Calculated properties

Zn(C2H5)2 adsorbed at Ir(111) with 2.5 nm⁻² of pre-adsorbed Me-amd (1.61 nm² cell, Me-amd: N,N'-dimethylacetamidinate) was studied in rev-vdW-DF2 (remark: an adsorbed state may be short-lived), where its shortest bond from adsorbate Zn to surface Ir equals 2.55 Å, its longest Zn-C bond length within the adsorbate equals 2.06 Å and its C-C bond length within the adsorbate equals 1.52 Å.